* the product complex of the gas-phase ligand exchange Ni(CH2CHCH2)Cp + AlH3 → NiH(CH2CHCH2) + AlH2Cp, singlet: r2SCAN-D4//ωB97X-D3(BJ) (remark: not checked against measurements) enthalpy minus the summed enthalpies of the isolated reactants, all at 298 K -114.5 kJ mol⁻¹
* intermediate of the gas-phase ligand exchange Rh(CH2CHCHCH2)Cp + AlCl3 → Rh(CH2CHCHCH2)Cl + AlCpCl2, singlet, with both the old and the new bonds: ωB97M-V//ωB97X-D3(BJ) (remark: not checked against measurements) enthalpy minus the summed enthalpies of the isolated reactants, all at 298 K -30.7 kJ mol⁻¹
* reactant complex of the gas-phase reaction Ru(C2H5)Cp(CO) + cyclo[NHSiH2NHSiH2] → RuH(cyclo[NSiH2NHSiH2])(C2H5)Cp(CO), singlet; second reactant: a molecular model of a silazane ring of two Si; surface modeled: silicon nitride: r2SCAN-D4//ωB97X-D3(BJ) (remark: not checked against measurements; a structure keeps a stray imaginary mode) enthalpy minus the summed enthalpies of the isolated reactants, all at 298 K -108.6 kJ mol⁻¹
* intermediate species formed as TiI4 and N2H4 undergo gas-phase protonolysis to Ti(NH2NH)I3 and HI, singlet, whose only reacting bonds are the old H-N and the new Ti-N: ωB97M-V//ωB97X-D3(BJ) (remark: not checked against measurements) enthalpy minus the summed enthalpies of the isolated reactants, all at 298 K -24.3 kJ mol⁻¹
* intermediate formed when CuCl undergoes gas-phase ligand exchange with Al(C2H5)3 to yield Cu(C2H5) and Al(C2H5)2Cl, singlet, with both the old and the new bonds: PBE0-D3(BJ)//ωB97X-D3(BJ) (remark: not checked against measurements) enthalpy minus the summed enthalpies of the isolated reactants, all at 298 K -162.0 kJ mol⁻¹
* reaction intermediate (WO2Cl2 + HCHO → W(HCOO)(OH)Cl2, addition, gas phase), singlet, whose only reacting bonds are the old H-C and the new C-O: PBE0-D3(BJ)//ωB97X-D3(BJ) (remark: not checked against measurements; strong spin-orbit coupling is left out) enthalpy minus the summed enthalpies of the isolated reactants, all at 298 K -44.4 kJ mol⁻¹
* reactant complex of the gas-phase abstraction Ru(dmpd)2 + H → Ru(CH3C(CH2)CHC(CH2)CH2)(dmpd) + H2, doublet; dmpd: 2,4-dimethylpentadienyl: PW6B95-D3(BJ)//ωB97X-D3(BJ) (remark: not checked against measurements) enthalpy minus the summed enthalpies of the isolated reactants, all at 298 K -57.5 kJ mol⁻¹
* reactant complex for Si(CH3)3(OCH3) + cyclo[OSiH2OSiH2] → Si(CH3)3(OSiH2OSiH2OCH3) in the gas phase, singlet; second reactant: a molecular model of a siloxane ring of two Si; surface modeled: silica: ωB97M-V//ωB97X-D3(BJ) (remark: not checked against measurements) enthalpy minus the summed enthalpies of the isolated reactants, all at 298 K -31.9 kJ mol⁻¹
* exit-channel complex of the gas-phase Co(CH2CHCH2)(CO)3 + SiH2Cl2 → Co(SiHCl2)(CO)3 + CH3CHCH2 silylation, singlet: ωB97M-V//ωB97X-D3(BJ) (remark: not checked against measurements) enthalpy minus the summed enthalpies of the isolated reactants, all at 298 K -81.5 kJ mol⁻¹
* reactant-complex minimum on the gas-phase potential energy surface for the oxidative addition RhCl(PF3)2 + H2O → RhH(OH)Cl(PF3)2, singlet: r2SCAN-D4//ωB97X-D3(BJ) (remark: not checked against measurements) enthalpy minus the summed enthalpies of the isolated reactants, all at 298 K -104.0 kJ mol⁻¹
* the reactant complex of the gas-phase reaction Ru(EtCp)(dmpd) + Si(OH)4 → Ru(OSi(OH)3)(EtCp) + Hdmpd, singlet; second reactant: a molecular model of a silanol, in a model with no Si-H; surface modeled: silica; Hdmpd: 2,4-dimethyl-1,3-pentadiene, dmpd: 2,4-dimethylpentadienyl: PBE0-D3(BJ)//ωB97X-D3(BJ) (remark: not checked against measurements) enthalpy minus the summed enthalpies of the isolated reactants, all at 298 K -38.1 kJ mol⁻¹
* reactant complex of the gas-phase abstraction Ru(cymene)(tmm) + OH → Ru(cyclo[C(C(CH3)2)CHCHC(CH3)CHCH])(tmm) + H2O, doublet; cymene: p-cymene, tmm: trimethylenemethane: ωB97M-V//ωB97X-D3(BJ) (remark: not checked against measurements) enthalpy minus the summed enthalpies of the isolated reactants, all at 298 K -140.6 kJ mol⁻¹
* reactant-side complex (gas-phase insertion, MoO2Cl2 + SiCl2 → MoO2(SiCl3)Cl), singlet: ωB97M-V//ωB97X-D3(BJ) (remark: not checked against measurements) enthalpy minus the summed enthalpies of the isolated reactants, all at 298 K -35.0 kJ mol⁻¹
* the reactant complex of the gas-phase abstraction Cu(iPr-amd) + CH3 → Cu(CH3CH(CH2)NC(CH3)NCH(CH3)CH3) + CH4, doublet; iPr-amd: N,N'-diisopropylacetamidinate: ωB97M-V//ωB97X-D3(BJ) (remark: not checked against measurements) enthalpy minus the summed enthalpies of the isolated reactants, all at 298 K -157.4 kJ mol⁻¹
* the reactant complex of the gas-phase reaction MoO2Br2 + Si(OCH3)(OSiH3)3 → MoO2(OSi(OSiH3)3)Br + CH3Br, singlet; second reactant: a molecular model of a methoxy group; surface modeled: silica: ωB97M-V//ωB97X-D3(BJ) (remark: not checked against measurements) enthalpy minus the summed enthalpies of the isolated reactants, all at 298 K -49.8 kJ mol⁻¹
* AlCl3·(CH3)3CNH2 adduct preceding gas-phase protolysis to Al((CH3)3CNH)Cl2 and HCl, singlet: ωB97M-V//ωB97X-D3(BJ) (remark: not checked against measurements) enthalpy minus the summed enthalpies of the isolated reactants, all at 298 K -173.5 kJ mol⁻¹
* exit-channel complex of the gas-phase Al(CH3)2Cl + SiCl4 → Al(CH3)Cl2 + SiCl3CH3 ligand exchange, singlet: PBE0-D3(BJ)//ωB97X-D3(BJ) (remark: not checked against measurements) enthalpy minus the summed enthalpies of the isolated reactants, all at 298 K -126.3 kJ mol⁻¹
* exit-channel complex of the gas-phase BCl3 + AlH3 → BHCl2 + AlH2Cl ligand exchange, singlet: PBE0-D3(BJ)//ωB97X-D3(BJ) (remark: not checked against measurements) enthalpy minus the summed enthalpies of the isolated reactants, all at 298 K -201.8 kJ mol⁻¹
* the reactant complex of the gas-phase reaction SiCl3(CH2CH2CH3) + Si(O)(OSiH3)3 → SiCl3(CH2CH2CH2) + Si(OH)(OSiH3)3, doublet; second reactant: a molecular model of a non-bridging oxygen, which is an Si-O radical; surface modeled: silica: PW6B95-D3(BJ)//ωB97X-D3(BJ) (remark: not checked against measurements) enthalpy minus the summed enthalpies of the isolated reactants, all at 298 K -31.7 kJ mol⁻¹
* precursor complex in the gas-phase formation of Si(OCH3)2(CH2CH2CH3)(OB(OSiH3)2) and CH3OH from Si(OCH3)3(CH2CH2CH3) and B(OH)(OSiH3)2, singlet; second reactant: a molecular model of boron's hydroxyl; surface modeled: silica: r2SCAN-D4//ωB97X-D3(BJ) (remark: not checked against measurements) enthalpy minus the summed enthalpies of the isolated reactants, all at 298 K -35.7 kJ mol⁻¹
* intermediate formed when Ga(CH3)3 undergoes gas-phase ligand exchange with TiCl4 to yield Ga(CH3)2Cl and Ti(CH3)Cl3, singlet, with both the old and the new bonds: PBE0-D3(BJ)//ωB97X-D3(BJ) (remark: not checked against measurements) enthalpy minus the summed enthalpies of the isolated reactants, all at 298 K 0.3 kJ mol⁻¹
* product complex of the gas-phase ligand exchange Ru(C2H5)Cp(CO)2 + AlCl3 → RuCpCl(CO)2 + Al(C2H5)Cl2, singlet: PW6B95-D3(BJ)//ωB97X-D3(BJ) (remark: not checked against measurements) enthalpy minus the summed enthalpies of the isolated reactants, all at 298 K -76.3 kJ mol⁻¹
* product complex of the gas-phase ligand exchange NbCl5 + Al(N(CH3)2)3 → Nb(N(CH3)2)Cl4 + Al(N(CH3)2)2Cl, singlet: r2SCAN-D4//ωB97X-D3(BJ) (remark: not checked against measurements) enthalpy minus the summed enthalpies of the isolated reactants, all at 298 K -148.1 kJ mol⁻¹
* reactant complex (RC) for the ligand-exchange reaction IrCl3 + Zn(C2H5)2 → Ir(C2H5)Cl2 + Zn(C2H5)Cl in the gas phase, triplet: ωB97M-V//ωB97X-D3(BJ) (remark: not checked against measurements; strong spin-orbit coupling is left out) enthalpy minus the summed enthalpies of the isolated reactants, all at 298 K -82.3 kJ mol⁻¹
* the product complex of the gas-phase silylation Rh(C2H4)2(acac) + Si2H6 → Rh(C2H4)2(SiH3) + SiH3OC(CH3)(CHC(CH3)(O)), singlet; acac: acetylacetonate: ωB97M-V//ωB97X-D3(BJ) (remark: not checked against measurements) enthalpy minus the summed enthalpies of the isolated reactants, all at 298 K -128.0 kJ mol⁻¹
* the product complex of the gas-phase ligand exchange TaF5 + Al(CH3)3 → Ta(CH3)F4 + Al(CH3)2F, singlet: PBE0-D3(BJ)//ωB97X-D3(BJ) (remark: not checked against measurements) enthalpy minus the summed enthalpies of the isolated reactants, all at 298 K -131.3 kJ mol⁻¹
* the product complex of the gas-phase ligand exchange Ti(N(CH3)2)4 + AlH3 → TiH(N(CH3)2)3 + AlH2(N(CH3)2), singlet: r2SCAN-D4//ωB97X-D3(BJ) (remark: not checked against measurements) enthalpy minus the summed enthalpies of the isolated reactants, all at 298 K -144.3 kJ mol⁻¹
* the reactant complex of the gas-phase reaction MoOF4 + SiH3OSiOSiH3 → MoO(SiF(OSiH3)2)F3, singlet; second reactant: a molecular model of a twofold Si, which is a silylene; surface modeled: silica: ωB97M-V//ωB97X-D3(BJ) (remark: not checked against measurements) enthalpy minus the summed enthalpies of the isolated reactants, all at 298 K -52.9 kJ mol⁻¹
* the reactant complex of the gas-phase oxidative addition Ru(PhEt) + NH3 → RuH(PhEt)(NH2), triplet; PhEt: ethylbenzene: ωB97M-V//ωB97X-D3(BJ) (ωB97X-V for some structures) (remark: not checked against measurements) enthalpy minus the summed enthalpies of the isolated reactants, all at 298 K -90.8 kJ mol⁻¹
* the reactant complex of the gas-phase reaction HfCpCl3 + Si(NH2)(OSiH3)3 → Hf(NH2)Cl3 + Si(OSiH3)3(cyclo[CHCHCHCHCH]), singlet; second reactant: a molecular model of an amino group on oxide; surface modeled: silicon oxynitride: PW6B95-D3(BJ)//ωB97X-D3(BJ) (remark: not checked against measurements) enthalpy minus the summed enthalpies of the isolated reactants, all at 298 K -65.9 kJ mol⁻¹
* reactant complex of the gas-phase abstraction Ir(MeCp)(cod) + OH → Ir(cyclo[C(CH2)CHCHCHCH])(cod) + H2O, doublet; cod: 1,5-cyclooctadiene: ωB97M-V//ωB97X-D3(BJ) (remark: not checked against measurements) enthalpy minus the summed enthalpies of the isolated reactants, all at 298 K -57.6 kJ mol⁻¹
* the reactant complex of the gas-phase insertion WCl5 + SiH2 → W(SiH2Cl)Cl4, doublet: PBE0-D3(BJ)//ωB97X-D3(BJ) (remark: not checked against measurements; strong spin-orbit coupling is left out) enthalpy minus the summed enthalpies of the isolated reactants, all at 298 K -133.5 kJ mol⁻¹